## ordered Ga0.5Al0.5P0.25As0.75 (space group P3m1), +2% uniaxial strain along [0001]
r²SCAN results
CBM effective mass: 0.33 m0

## Nb6MoCo5 (space group Immm)
r²SCAN results
magnetic moment: 0.74 μB/atom